Compound  Theory  Remark  Result
I4/mcm Zr2Ni(110) on Fm-3m ScAs(100)  r2SCAN+rVV10  -  work of separation 2.33 J/m²; shortest distance across 2.74 Å; contact potential -0.805 eV
Ti(10-11)/ML SnS₂ junction  r2SCAN+rVV10  the sheet didn't stay whole  unrelaxed work of separation 9.51 J/m²; spacing 0.988 Å; work function of the contact 4.13 eV; change of vacuum level on adding the sheet 1.40 eV